At the DFT (r2SCAN) level, Cr4SnSe8 [R-3m] (at 300 K) shows a median group velocity of heat-carrying phonons along the direction of lowest thermal conductivity of 1.0 km/s and a median relaxation time of heat-carrying phonons along the lowest-κ direction of 18 ps.
At the r²SCAN+rVV10 level, FeS [Cmme] (calculated at 300 K) shows a median speed of heat-carrying phonons along the highest-κ direction of 2.9 km/s and a median relaxation time of heat-carrying phonons along the highest-κ direction of 20 ps.
At the DFT (r2SCAN) level, La3ONS2 [C2/m] (calculated at 600 K) shows a median speed of heat-carrying phonons along the highest-κ direction of 1.9 km/s and a median relaxation time of heat-carrying phonons along the highest-κ direction of 7.7 ps.
At the r²SCAN+rVV10 level, Rb2MnP2S6 [P21/c] (at 300 K) shows a median group velocity of heat-carrying phonons along the direction of lowest thermal conductivity of 1.2 km/s and a median relaxation time of heat-carrying phonons along the lowest-κ direction of 6.3 ps.